Computed values

formula	symmetry	method	result	observed
Pt3Cd	Pm-3m	r2SCAN	density 18.05 g/cc; average nearest-neighbor distance 2.831 Å; a 4.004 Å; Cd-site bond length averaged over the 12 nearest neighbours 2.831 Å	a = 3.977 Å (α', ordered Cu3Au type)
CdHfF6	Fm-3m	HSE06	density 4.451 g/cc; average nearest-neighbor distance 2.021 Å; a 8.454 Å; Cd-site bond length averaged over the 6 nearest neighbours 2.238 Å	-